| Formula | Method | Remark | Result |
|---|---|---|---|
| 2D heterostructure PtSSe/PtSe₂ | r2SCAN+rVV10 with HSE06 band edges | this method failed a lab check: barrier for holes | valence band offset of PtSe₂ with respect to PtSSe 0.163 eV |
| 2D heterostructure PdS₂/WS₂ | r2SCAN+rVV10 with HSE06 band edges | this method failed a lab check: barrier for holes | valence band offset of WS₂ with respect to PdS₂ 0.360 eV |